rhombohedral Al1 In3 Mg2 S8 [No. 166] was studied in DFT-HSE06 (remark: doubtful: it includes the strain energy of another functional's geometry), where its energy of mixing from MgIn2S4 and MgAl2S4 in the Fd-3m structure equals 14.19 meV/atom.